Calculated properties

formula, symmetry, system, functional, remark, result
the reaction RuF5* → RuF4* + F* on Ru/Si-terminated CsCl-type RuSi(110) precovered with 16.5 Ru per nm², -, 0.97 nm² cell, harmonic transition-state theory on RPBE//rev-vdW-DF2, "the program warned about an electronic state; it may split as it lands; may be too fast, as any rise to the separated fragments isn't counted", log10 of the forward rate constant in s⁻¹ (200 °C) 10.5; log10 of the forward rate constant in s⁻¹ (300 °C) 11.1; log10 of the forward rate constant in s⁻¹ (400 °C) 11.5
amorphous In-Ga-Zn oxide (In:Ga:Zn = 3:1:1), -, "O atom (bonded to 2 In and 1 Ga; 3.82 Å from the defect) at an O vacancy with one H 3.6 Å away (charge -1; as H on metal; the missing O was bonded to 2 In and 1 Zn; the metals nearest to the vacant site are In at 1.6 Å, In at 2.1 Å, In at 2.2 Å, Zn at 2.6 Å and Zn at 3.1 Å)", r²SCAN, "such values missed their lab check; a learned potential made the glass; it may ionize in a larger cell; metals trap two of the electrons, and in HSE06 such forms are almost never as stable as charge +1", quadrupole coupling C_Q of ¹⁷O 5.43 MHz; field-gradient asymmetry η 0.59
gas-phase dissociative ionization e⁻ + PtMe3(NH2) → PtMe3 + NH2⁺ + 2 e⁻, -, -, CCSD(T)//ωB97X-D3(BJ), not checked against measurements, thermochemical threshold energy at 0 K 13.79 eV
ferroelectric orthorhombic HfO2, -, "Ta replacing Hf (Ta_Hf), charge -1, spin 1, about C1 symmetry, nucleus: Hf with 7 O at 2.05 to 2.26 Å, 3.51 Å from the atom with the most spin", HSE06, hardly checked against measurements for such a metal; the electron may be partly the host's own; the isotropic part lacks core polarization, isotropic ¹⁷⁷Hf hyperfine coupling a 5.60 MHz; axial ¹⁷⁷Hf hyperfine coupling b (A∥ = a + 2b) 0.22 MHz
"indium gallium oxide (amorphous, 3 In per 1 Ga)", -, "O atom (bonded to 4 In; 3.98 Å from the defect) at interstitial H (charge +1; as a hydroxyl; nearest metals In at 2.6 Å, Ga at 2.6 Å, Ga at 2.7 Å, In at 2.9 Å and In at 2.9 Å)", HSE06 on r2SCAN geometries, such values missed their lab check; a learned potential made the glass, quadrupole coupling C_Q of ¹⁷O 3.38 MHz
ordered Mg0.75Cd0.25Te, P-43m, "Bi replacing Mg (Bi_Mg), an ordered alloy", r2SCAN+rVV10, -, "distance from the Bi atom to its nearest neighbour, Te (charge 0) 3.03 Å; displacement of the Bi atom from the lattice site (charge 0) 0.84 Å; distance from the Bi atom to its nearest neighbour, Te (charge -1) 3.05 Å; displacement of the Bi atom from the lattice site (charge -1) 1.13 Å"
CoSi2, Fm-3m, "neutral missing Co atom (v_Co), removed Co referred to the pure element", RPBE on rescaled r2SCAN geometries, not checked against measurements, formation energy 2.07 eV
H-terminated Si(111) (one H per top Si atom) with 3.5 H per nm² additionally adsorbed, -, "reaction 1/2 H2(g) → H(surface), 1.15 nm² cell", HSE06//r2SCAN+rVV10, "r2SCAN+rVV10 missed its lab check on metals; a rebuilt layer, which a real surface needn't reach", mean reaction energy (from zero up to this coverage) 0.17 eV; mean reaction energy (from 1.7 per nm² up to this coverage) 0.04 eV
ZrSiO4, I41/amd, "H interstitial complexed with P replacing Si (H_i–P_Si), charge -2, C1 symmetry, local vibrational mode: the 2nd highest of 2, a bend or wag of H across its bond to P", PBEsol at r2SCAN's lattice, the structure may be metastable in r2SCAN, harmonic wavenumber 1410 cm-1
"gallium zinc oxide (amorphous, 1 Ga per 2 Zn)", -, "Zn atom (neighbours O at 1.92, 2.01 and 2.03 Å; nearest metal Zn at 2.80 Å; 1.88 Å from the defect) at an O vacancy with one H 2.9 Å away (charge 0; as H on metal; the missing O was bonded to 1 Ga and 3 Zn; the metals nearest to the vacant site are Zn at 1.7 Å, Zn at 1.9 Å, Ga at 3.4 Å, Zn at 3.4 Å and Ga at 3.6 Å)", HSE06 on r2SCAN geometries, not checked against measurements; a learned potential made the glass; the isotropic part lacks core polarization; this form is never the stable one in HSE06, isotropic ⁶⁷Zn hyperfine coupling 304 MHz; principal ⁶⁷Zn hyperfine value (smallest in size) 295 MHz; principal ⁶⁷Zn hyperfine value (middle in size) 295 MHz; principal ⁶⁷Zn hyperfine value (largest in size) 321 MHz
Si cluster model Si(SiH3)3-H undergoing Si-H oxidation by aqueous HO2⁻, -, "1 further explicit water, etchant at 1 mol/L, multistep oxidation", LC-ωPBE-D3(BJ)/SMD//B3LYP-D4, this method missed its lab check; the change with temperature is unreliable; with so few waters the barrier may be far off, "log10 of the Eyring rate per bond in s⁻¹ (80 °C, 1 mol/L of etchant) -5.1"
non-crystalline As2Se3, -, "reaction Se-Se + HF → Se-F + H-Se of one molecule with one Se-Se bond, at one 2.37 Å bond picked as typical, with the attacked Se bonded to 1 Se and 1 As, and the leaving Se to 1 Se and 1 As at an angle of 90° to the bond", r2SCAN on r2SCAN+rVV10 geometries, not checked against measurements; a learned potential made the glass, energy of the molecule beside the bond before it reacts (relative to the free gas and the empty glass) -0.18 eV
"orthorhombic MgZnO2 (Pmc2₁) doped with Hf at 3.12% of the Zn sites, i.e. 6.6×10²⁰ Hf per cm³", -, "ordered alloy, periodic array of neutral dopants, at the undoped r2SCAN lattice, no spin-orbit coupling", r²SCAN, not checked against measurements; one dopant per cell can't show mixed charge states, number of free carriers per dopant in the host's bands 0.00
interstitial hydrogen near the interface of an Al2O3 layer on In-terminated InP(001), -, "1.5 Å into the InP from interface 2, the lower cation-terminated (001) face of InP against Al2O3, bonded to 1 P at charge +1, bonded to 2 In at charge -1", HSE06, one site in one model, "net spin moment (charge state 0) 1 μB; length of the H atom's shortest bond, to P (charge state 0) 1.415 Å; intrinsic atomic orbital (IAO) charge of the H atom (charge state 0) 0.01 e; largest Hirshfeld spin of one atom, on In (charge state 0) 0.31 μB"
interstitial O near the interface of SiO2 on Si(001) (model 2), -, "5.7 Å into the amorphous SiO2 from interface 2, bonded to 1 O + 1 Si at charge 0, bonded to 2 Si at charge -2", HISS, one site in one model; the same calculation in HSE06 missed its lab check, transition level above valence band of Si (0/-2) 0.95 eV
oxygen interstitial close to the amorphous ZrO2/amorphous Al2O3 interface, -, "1.2 Å into the amorphous Al2O3 from interface 2, bonded to 1 Al + 1 O + 1 Zr at charge 0, bonded to 2 Al + 1 Zr at charge -2", HSE06, one site in one model; the defect moves or rebonds away from this site; not converged with the cell's size; its depth differs with its charge; this method missed its lab check, effective correlation energy U (charge -1) -0.88 eV